Computed values

Q: What does G0W0@ωB97X-D3(BJ)//ωB97X-D3(BJ) give for gaseous MoMeF4 (name: tetrafluoro(methyl)molybdenum) (remark: not checked against measurements)?
A: The electron binding energy of occupied level 13, numbered downward from the highest with degenerate levels taken together is 16.8 eV, the electron binding energy of occupied level 14, numbered downward from the highest with degenerate levels taken together is 16.8 eV, the electron binding energy of occupied level 15, numbered downward from the highest with degenerate levels taken together is 17.3 eV, the electron binding energy of occupied level 16, numbered downward from the highest with degenerate levels taken together is 18.1 eV, the electron binding energy of occupied level 17, numbered downward from the highest with degenerate levels taken together is 23.4 eV and the electron binding energy of occupied level 18, numbered downward from the highest with degenerate levels taken together is 35.2 eV.

Task: estimate the r²SCAN-D4/SMD//B3LYP-D4 result for the aqueous cleavage of the Si-N bond of SiF3-NHSiH3 (a cluster model of silicon nitride) by HF (1 further explicit water, etchant at 1 mol/L, associative path) (remark: this method missed its lab check; no saddle was found, so a constrained structure stands in for it).
Answer: G(TS4) − G(separated reactants) for Si-N cleavage at 25 °C 2.6 kJ mol⁻¹

Task: estimate the r²SCAN+rVV10 result for the reaction Ge-Ge + H2S → Ge-SH + H-Ge of one molecule with one Ge-Ge bond in a-GeSe (reactants, molecule in place by a typical 2.72 Å Ge–Ge bond, attacked Ge bonded to 2 Se and 1 Ge, the Ge that leaves bonded to 2 Se and 2 Ge at 114°, 115° and 127° to the bond) (remark: a learned potential made the glass; other bonds change too).
Answer: q_Bader(attacked Ge) 0.62 e, Bader charge of the leaving germanium 0.44 e, Bader charge of the sulfur from the molecule -0.03 e and Bader charge on the transferred H atom -0.04 e

Q: What does LAK on r²SCAN geometries give for Al:CdS in the wurtzite (P6₃mc) structure at [Al] = 5.5×10²⁰ cm⁻³, i.e. 2.78% of the Cd sites (regular array of uncharged dopant atoms, r2SCAN+rVV10-optimized cell of the undoped host, spin-orbit effects omitted) (remark: not checked against measurements)?
A: The Fermi level referenced to the CBM in the charged, jellium-compensated undoped cell with as many conduction electrons is 0.887 eV.

Q: What does PBEsol give for diffusion of the Si vacancy along the coincidence interface of tetragonal MoSi2(110) with Ti(0001) (domain matching at 4:9 surface unit cells, 0.1° twist, Ti carrying strains of 2.8% and 2.5%) (remark: the same calculation in r2SCAN missed its lab check; an idealized interface)?
A: The point-defect segregation energy from bulk MoSi2 (negative if exothermic) is -1.26 eV.

Task: estimate the HISS result for As substituting for Al (As_Al) in wurtzite aluminum nitride (P63mc, no. 186) (overall spin moment 1 μB when the defect charge is +1, 0 μB when it is 0) (remark: one charge is never the lowest (negative U)).
Answer: ΔQ (+1/0) 4.48 amu^½ Å and peak atomic displacement for the +1/0 charge-state pair 0.85 Å

Task: estimate the ωB97M-V/SMD//B3LYP-D4 with no outer waters result for the aqueous equilibrium [VO(C6H5O2)(OH)(H2O)2]⁺ + C6H6O2 ⇌ [VO(C6H5O2)2(H2O)2]⁺ + H2O (ligand, in any protonation state: catecholate) (remark: not checked against measurements, and ωB97M-V/SMD's mean absolute error on binding constants is 9.3 log units).
Answer: decadic logarithm of Keq at 25 °C 0.2 and ΔrG° at 25 °C -1.1 kJ mol⁻¹

Task: estimate the r²SCAN with HSE06 band edges result for Gd on Ge's site in α-quartz GeO2 (P3121) (remark: the carriers may be the host's own; a charge may not be stable; a further charge may be stable; this method missed its lab check).
Answer: most positive stable charge 3 e

Task: estimate the r²SCAN result for the F-F pair (F_O–F_O) in C-type scandia (net charge -2 e) (remark: such values missed their lab check).
Answer: initial-state ΔBE(O 1s) vs. defect-free crystal (single atom at r = 2.3 Å from defect center) -0.37 eV, initial-state ΔBE(O 1s) vs. defect-free crystal (single atom at r = 2.6 Å from defect center) -0.58 eV, initial-state ΔBE(O 1s) vs. defect-free crystal (single atom at r = 2.9 Å from defect center) -0.65 eV, initial-state ΔBE(O 1s) vs. defect-free crystal (single atom at r = 3.0 Å from defect center) -0.26 eV, initial-state ΔBE(O 1s) vs. defect-free crystal (single atom at r = 3.2 Å from defect center) -0.35 eV and initial-state ΔBE(O 1s) vs. defect-free crystal (single atom at r = 4.0 Å from defect center) -0.25 eV

Q: What does DD-PBE0 on HSE06 geometries give for the B-Ge pair (B_Si–Ge_Si) in beta-silicon nitride (charge 0, spin 1/2, about Cs symmetry, nucleus: N with 1 B at 1.69 Å, 1 Si at 1.81 Å and 1 Ge at 1.89 Å, with the most spin)?
A: The ¹⁴N isotropic hyperfine coupling constant is 32.3 MHz, the dipolar hyperfine coupling T of ¹⁴N (A∥ = A_iso + 2T) is 37.3 MHz, the ¹⁴N nuclear quadrupole coupling constant is 2.98 MHz and the N↑ − N↓ in the atom's Voronoi cell is 0.751 electrons.

Q: What does r²SCAN+rVV10 give for an O vacancy near the interface of orthorhombic HfO2(100) on amorphous SiO2 (1.9 Å into the amorphous SiO2 from interface 1, total charge 0, reaction: Si-Si + H2 → Si-H + H-Si) (remark: one path at one site in one model; may include a change elsewhere in the stack; the products have a lower arrangement; not checked against measurements)?
A: The FS energy referenced to the separated reactants, neutral site and gas-phase H2 is 0.46 eV.

Task: estimate the r²SCAN result for an O atom (neighbours Ga at 1.88 Å (which has 5 O), In at 2.01 Å (4 O), In at 2.09 Å (6 O)) in amorphous InGaO_x (In/Ga = 1/5) (pristine, quenched model 7) (remark: not checked against measurements; a learned potential made the glass).
Answer: ΔEB(O 1s, initial state) with respect to the pristine-film O average 0.14 eV

Task: estimate the PBEsol + Kubo-Greenwood result for chromium atoms randomly occupying titanium lattice sites in titanium disilicide (Fddd, no. 70) (defect concentration 11.9 per 100 sites overall, 36% on the Ti sublattice, FM starting configuration, frozen lattice, orientationally averaged, 1/ρ = 1/ρ_↑ + 1/ρ_↓) (remark: spin mixing could raise it).
Answer: ρ0 151 μΩ cm and specific residual resistivity of the defects ρ0/c 13 μΩ cm per % of sites

Q: What does r²SCAN+rVV10 give for the reaction Hf* + 4 F* + 3 HNMe2(g) → Hf vacancy + HfF(NMe2)3(g) + 3 HF(g) at a top Hf atom (originally bonded to 6 F) on amorphous HfF4 (1.39 nm² supercell) (remark: this method missed its lab check on which materials etch; one site of one small amorphous model)?
A: The energy of the overall reaction per atom removed is 6.44 eV.

Task: estimate the harmonic transition-state theory on optB88-vdW//rev-vdW-DF2 result for the reaction Ni(CH2CHCH2)(Cp)* → Ni(Cp)* + CH2CHCH2* on Ni/Si-terminated NiSi(111) precovered with 2.6 H per nm² (supercell area of 1.16 nm²) (remark: the same calculation in rev-vdW-DF2 missed its lab check on clean surfaces' barriers; the barrier may be too high, as the path starts above the reactants' lowest state; the layer rearranges into a higher form than its reference, and a lower one may exist; may be too fast, as any rise to the separated fragments isn't counted).
Answer: base-10 logarithm of the reaction probability per incident gas molecule at 300 °C, if not blocked by the layer -1.5

Q: What does r²SCAN give for a Ga atom (bonded to 5 O; 3.85 Å from the defect) at an O vacancy with one H 2.4 Å away (charge -1; as H on metal; the missing O was bonded to 3 Ga; the metals nearest to the vacant site are Ga at 1.5 Å, Ga at 1.7 Å, Ga at 2.1 Å, Ga at 3.1 Å and Zn at 3.4 Å) in amorphous Ga-Zn oxide (Ga:Zn = 5:1) (remark: not checked against measurements; a learned potential made the glass; metals trap two of the electrons; without the cell's charged background, about 0.2 eV higher per unit of positive charge; with the core hole its sign may differ)?
A: The ΔEB(Ga 1s, initial state) with respect to the pristine-film Ga average is -0.36 eV and the initial-state Ga 1s core-level binding energy shift relative to the same atom in the defect-free structure is -0.13 eV.

Task: estimate the r²SCAN+rVV10 result for the etch step CH3F(g) → CH3 (on 1 O) + F (on 1 Al), with the surface's O-Al and O-Al formed, and O-Al parted (CH3F breaking its C-F bond) on unterminated a-Al2O3 slab (cell area 1.11 nm²) (remark: one patch of a glass that a learned potential made).
Answer: ZPE correction to the activation energy from the adsorbed state -0.08 eV, ZPE(TS) − ZPE(separated reactants) -0.03 eV, zero-point energy correction to the adsorption energy prior to reaction 0.05 eV and zero-point vibrational energy (ZPVE) contribution to the reaction energy from isolated reactants to product 0.04 eV

Q: What does PBEsol ΔSCF on r²SCAN+rVV10 geometries give for a C atom (bonded to 2 O, and to O of the surface) of intact adsorbed CO2 on (0001)-oriented wurtzite-phase ZnO, surface-hydroxylated to 5.6 bridging OH groups/nm² (θ = 0.92 nm⁻²) (remark: not checked against measurements; the slab has an unscreened polarization field; a bond of the surface opens; less sure, as electrons probably drifted into a level that the hole pulls down)?
A: The ΔEB(C 1s) relative to C bound to 2 O in CO2(g) is -5.47 eV.

Task: estimate the DD-PBE0 on HSE06 geometries result for vanadium (V, which isn't a vacancy) on In's site in bixbyite In2O3 (Ia-3) (charge +1, spin 1/2, on the In site with 6 O at a mean 2.19 Å, about C2 symmetry, nucleus: V with 6 O at 1.88 to 2.19 Å, part of the defect and with the most spin) (remark: transition-metal guests' couplings missed their lab check; the orbital term is left out, and may be large).
Answer: isotropic ⁵¹V hyperfine coupling constant -127 MHz and axial anisotropy (A∥ − A_iso)/2 of the ⁵¹V hyperfine tensor -108 MHz

Q: What does r²SCAN+rVV10 give for the band of the Hf-O stretch of OH bonded to Hf and Zn (one mode per cell) at the reacting site after the step O-H* + ZnEt2 → O-ZnEt* + C2H6 on HfO2(-111) (monoclinic, hydroxylated, terminal OH 2.3/nm², bridging OH 2.3/nm²) (1.3 nm² surface cell) (remark: the product may have lower forms)?
A: The average length of the stretching bonds is 2.089 Å and the Cartesian IFC between the bonded atoms in the bond direction is 9.1 eV/Å².

Q: What does r²SCAN give for a Ga atom (bonded to 5 O; to 4 O without the defect; 2.54 Å from the defect) at interstitial H (charge +1; as a hydroxyl; nearest metals Ga at 2.2 Å, Ga at 2.4 Å, Ga at 2.5 Å, In at 2.9 Å and Ga at 3.3 Å) in amorphous InGaO_x (In/Ga = 1/2) (remark: such values missed their lab check; a learned potential made the glass)?
A: The ⁷¹Ga quadrupole coupling constant (C_Q) is -15.4 MHz and the asymmetry ηQ of the quadrupole coupling tensor is 0.76.

Task: estimate the ωB97M-V/C-PCM//B3LYP-D4 result for Si-Si back-bond oxidation of corner Si(OH)-Si on an H-saturated Si10 cluster mimicking a (111) silicon face, by H2O2 and HF in water (multi-step oxidation pathway, 3 extra explicit waters, 1 mol L⁻¹ pre-associated etchant) (remark: this method missed its lab check).
Answer: Gibbs free energy of association of the separated reactants into the reactant complex at 25 °C 22.7 kJ mol⁻¹, Gibbs free energy of the first transition state (Si-O bond formation and 3 H transfers) relative to the separated reactants at 25 °C 106.0 kJ mol⁻¹, free energy of the adduct intermediate relative to the isolated reactants at 25 °C 97.3 kJ mol⁻¹, ΔG‡ of TS2 measured from the separated reactants at 25 °C (Si–O formation with Si–Si and O–O scission and 3 H transfers) 101.7 kJ mol⁻¹ and ΔG of the product complex vs. separated reactants (25 °C) -490.0 kJ mol⁻¹

Q: What does r²SCAN ΔSCF give for the Al-vacancy pair (Al_La–Va_O) in A-lanthana (charge +2, on the O site with 6 La at 2.73 Å and the O site with 4 La at 2.37 to 2.45 Å, atom: O with 1 Al at 1.80 Å and 3 La at 2.45 to 3.00 Å, 1.8 Å from the defect) (remark: such values missed their lab check)?
A: The O 1s core-level shift relative to the same site in the perfect crystal is 0.53 eV, the O 1s XPS chemical shift vs. the mean of all oxygen sites in the defect-free crystal is 0.66 eV, the initial-state contribution to the O 1s core-level shift relative to the same site in the perfect crystal is 0.27 eV and the screening contribution to the O 1s binding-energy shift with respect to the corresponding site in the pristine crystal is 0.26 eV.

Task: estimate the harmonic transition-state theory on RPBE//rev-vdW-DF2 result for the reaction HCHO* → CH2* + O* on Mo(110) precovered with 6.2 Br per nm² (1.12 nm² cell) (remark: any barrier to entering the layer is left out).
Answer: base-10 logarithm of the reaction probability per incident gas molecule at 300 °C, if not blocked by the layer -1.0

Q: What does RPBE//rev-vdW-DF2 give for *IrF6 → *IrF5 + *F on Ir(211) predosed with boron to 3.7 atoms nm⁻² (supercell area of 1.09 nm²) (remark: the clean surface was searched harder than the layer; the clean surface's value is doubtful; further bonds break past the saddle)?
A: The ΔETS relative to the clean surface (gas-phase reference for both) is -1.32 eV.

Task: estimate the r²SCAN result for an O vacancy near the interface of Al2O3 on cation-terminated In0.5Ga0.5As(001) (5.8 Å into the amorphous Al2O3 from interface 1, the upper cation-terminated (001) face of In0.5Ga0.5As against Al2O3, total charge 0, reaction: the O vacancy + H2 → 2 H on its cations) (remark: one path at one site in one model; the H2 is bound to the site; only H's modes are counted, with one too many at the saddle; not checked against measurements).
Answer: ΔE_ZPE‡ (forward, H) -0.042 eV, zero-point energy of the transition state minus that of the reactant state, with deuterium -0.030 eV, zero-point vibrational energy correction to the reverse activation barrier, ordinary hydrogen (¹H) -0.051 eV, zero-point energy correction to the reverse barrier for deuterium -0.036 eV, ZPE correction to the reaction energy (H) 0.009 eV and reaction ZPE change, products minus reactants, with D 0.006 eV

Task: estimate the ωB97M-V/SMD//B3LYP-D4 with no outer waters result for [TiF3(OH)(H2O)2]- (solvent: water) (octahedral coordination, spin doublet).
Answer: net atomic charge of titanium from intrinsic atomic orbitals 1.40 e, mean IAO ligand charge ⟨q(F)⟩ -0.67 e, intrinsic atomic orbital (IAO) charge of the hydroxo ligand -0.62 e, mean IAO partial charge on the H₂O ligands 0.11 e, intrinsic atomic orbital (IAO) charge of the most positive hydrogen 0.427 e and unpaired spin population on the Ti atom 0.96

Task: estimate the HSE06 result for an O atom (bonded to 2 Si at 1.61 to 1.70 Å with an angle of 160°; 1.7 Å from the defect's centre; at the Si/SiO2 interface at the channel's lower face) at a Si dangling bond (backed by two Si and one O) (charge -1; 0.1 Å into the Si from the Si/SiO2 interface at the channel's lower face) in a stack of Hf0.5Zr0.5O2/SiO2 on Si(001) (remark: one small model of the interface).
Answer: IAO-derived net atomic charge q(O) in the ground state -0.90 e

Q: What does r²SCAN give for a Ga atom (bonded to 4 O; 3.03 Å from the defect) at interstitial H (charge +1; as a hydroxyl; nearest metals Ga at 2.4 Å, Zn at 2.6 Å, Zn at 2.7 Å, In at 2.7 Å and Ga at 3.0 Å) in amorphous 2:1:3 indium-gallium-zinc oxide (remark: not checked against measurements; a learned potential made the glass; without the cell's charged background, about 0.2 eV higher per unit of positive charge; with the core hole its sign may differ)?
A: The ΔEB(Ga 1s, initial state) with respect to the pristine-film Ga average is 0.28 eV and the initial-state Ga 1s core-level binding energy shift relative to the same atom in the defect-free structure is 0.08 eV.

Task: estimate the r²SCAN ΔSCF on r²SCAN+rVV10 geometries result for a C atom (in C5H7O2; bonded to O and 2 C; one of 2 alike) of the adsorbed product of the step Cu(acac)2 → Cu(acac)* + acac* on bare Al(111) (coverage 0.91 per nm²) (remark: its lab check passed, but had no case like this; the product may have lower forms).
Answer: C 1s BE (vs. EF, one-point calibration to experiment) 285.74 eV

Task: estimate the rev-vdW-DF2 result for AlI3 adsorbed on an Al/Sc-terminated Al3Sc(111) slab already carrying 2.5 Me-amd per nm² (2.03 nm² cell, Me-amd: N,N'-dimethylacetamidinate) (remark: an adsorbed state may be short-lived; it may split as it lands).
Answer: shortest bond from adsorbate Al to surface Al 2.55 Å, nearest-neighbour Al_ads–Sc_surf distance 3.27 Å, nearest-neighbour I_ads–Sc_surf distance 3.14 Å, nearest-neighbour I_ads–Al_surf distance 3.24 Å and maximum Al-I bond length within the adsorbate 2.80 Å

Task: estimate the r²SCAN on HSE06 geometries result for the Fe-Li pair (Fe_Ga–Li_Ga) in wurtzite gallium nitride (charge -1, spin 3, about Cs symmetry, nucleus: N with 3 Ga at 1.94 to 1.95 Å, 3.31 Å from the atom with the most spin) (remark: a state with opposed spins is lower; not HSE06's ground state; in a test radical the isotropic part was over 25% off the all-electron value).
Answer: ¹⁴N isotropic hyperfine coupling constant 8.29 MHz and dipolar hyperfine coupling T of ¹⁴N (A∥ = A_iso + 2T) 5.58 MHz